When an inhibitor layer of butanethiol (bound by BuSH + F* → C4H9S* + HF) on F-terminated amorphous HfO2 (6.7 F nm⁻²) (supercell area of 1.19 nm²) is calculated with HSE06-D3(BJ)//r²SCAN+rVV10 (remark: r2SCAN+rVV10 missed its lab check on layers' densities and losses; one patch of a glass that a learned potential made; sensitive to the site; the full layer is unfavourable at 200 °C and 100 Pa; the slab has a lower form; this layer may not form), the reaction energy per added molecule from 3.3 to 4.2 per nm² is 0.41 eV and the reaction energy per added molecule from 4.2 to 5 per nm² is 1.02 eV.

When the etch step (*O)3SiF + H2(g) → (*O)2SiHF + *OH (H2 breaking the Si-O back bond) on amorphous SiO2 with 4.1 OH per nm² (at the Si that starts bonded to F at 1.58, O at 1.60, O at 1.61 and O at 1.63 Å, whose 1.63 Å bond breaks, 1.45 nm² cell) is calculated with r²SCAN+rVV10 (remark: not checked against measurements; one patch of a glass that a learned potential made; one site of one small amorphous model; the reference surface relaxed to a lower form; the surface is metastable, as it has a lower form), the E_ads of the reactant (negative if bound) is -0.07 eV and the product energy relative to the separated reactants is 0.16 eV.

When yttrium replacing silicon in α-silicon nitride (substitutional on Wyckoff letter c (multiplicity 6), nitrogen coordination number 4, mean neighbour distance 1.74 Å) is calculated with G0W0@r²SCAN + r²SCAN relaxation energies (remark: a charge may not be stable; an unsure finite-size correction; the carriers may be the host's own; less sure for a partly filled d or f shell; the host's gap may be too narrow; not converged with the cell's size; not checked against measurements), the ε(3+/2+) − Ev is 0.24 eV.

When a shorted MIM capacitor with a wurtzite ZnO(0001) dielectric and Au(111) electrodes (idealized single-domain stack with sharp interfaces, film of 8 cation planes, its in-plane lattice imposed on cubic close-packed Au) is calculated with RPBE on r²SCAN+rVV10 geometries (remark: the same calculation in HSE06 missed its lab check; an electrode reconstructed; carriers spilled into the film in r2SCAN+rVV10, so barriers and fields reflect a pinned band edge, not the interface), the electron Schottky barrier height with polarization pointing away from the interface is 0.36 eV, the electron SBH at the interface on the head side of the polarization vector is -0.13 eV, the p-type Schottky barrier with polarisation pointing away from the interface is 0.56 eV and the p-type Schottky barrier with polarisation pointing towards the interface is 1.05 eV.